Fe2S3N (space group C2/m), C2/m order with 50% unlike pairs by r2SCAN => ρ 5.150 g/cm^3, mean nearest-neighbour distance 1.991 Å, cell length a 8.569 Å, cell parameter along the b axis 6.367 Å, unit-cell edge length c 6.742 Å, angle between the a and c axes of the conventional cell 128.9 degrees
NiPt (space group Amm2), +0.5% uniaxial strain along [001] by MEAM (force field) => volume 13.1 Å3/atom
ZnY2Pd3 (space group P4/mmm), -2% biaxial strain in the (001) plane by PBEsol (remark: doubtful: the k-mesh, or the interpolation on it, may be too coarse) => density of states N(E) averaged over approximately EF ± 0.2 eV 0.536 states/eV per atom, strain energy per atom 5.253 meV atom⁻¹, mean in-plane stress σ∥ (positive = tensile) -1.356 GPa
Li2NbVS4 (space group P-6m2) by PBEsol+SOC => electron effective mass m* 0.88 m_0
Mn2Ga5 (space group P4/mbm), +3.6% biaxial strain in the (110) plane by PBEsol+DMFT => largest local d moment surviving at long times in the paramagnet 2.330 μB, highest instantaneous on-site magnetic moment of the d electrons 2.855 μB
Ti3Pd2PtGe2Si (space group Amm2) by MS-B86bl => density of states N(E) averaged over approximately EF ± 0.2 eV 0.499 states/eV per atom
Mn2FePt2CoAl2 (space group P-4m2) by r2SCAN (remark: doubtful) => volume 13.5 Å3/atom
In2NBi (space group P3m1), on the lattice of In2NSb by HLE17 => density of states N(E) averaged over approximately EF ± 0.2 eV 0.389 states/eV per atom
C7H5NO5 (space group P-1) by HSE06+D3(BJ) => calculated lowest direct bandgap 3.526 eV, harmonic average of the effective mass of holes over crystal directions 2.819 m_0
Ge2Si (space group I4/mcm) by AM05 => density of states N(E) averaged over approximately EF ± 0.2 eV 0.417 states/eV per atom
NaCuIn2Se4 (space group Fmm2) by vdW-DF-C09 => volume 27.5 Å3/atom
C5H10N2O5 (space group C2/c), at 1.5 GPa by r2SCAN+D3(BJ) => calculated energy band gap 5.30 eV
Ti2SnMoS8 (space group Pmm2) by r2SCAN+rVV10 => ρ 3.887 g/cm^3, mean nearest-neighbour distance 2.449 Å, cell length a 3.351 Å, cell parameter along the b axis 12.10 Å, unit-cell edge length c 5.974 Å, ⟨d⟩ from the Sn site to its 6 NNs 2.590 Å
NbZn2 (space group I4/mmm) by r2SCAN => formation enthalpy -0.13 eV/atom
Cs2RbLaF6 (space group Fm-3m) by PBEsol => electron effective mass m* 0.49 m_0
Pb3ZrHf2O9 (space group Cm), on the lattice of Pb3ZrTi2O9 by LAK => harmonic average of the effective mass of holes over crystal directions 0.560 m_0